Simulation summary

compound & space group & case & theory & E_surf [J m-2] \\
\hline
TlCu4TeSe2 & P4/mmm & (0 0 1) face & DFT-r2SCAN & 0.19 \\